DFT results

Formula	Symmetry	System	Method	Remark	Hole effective mass (harmonic mean over directions) [m0]
Hf2ZrTiS8 (hafnium zirconium titanium sulfide)	P-42m	at 5 GPa	LDA	doubtful	0.728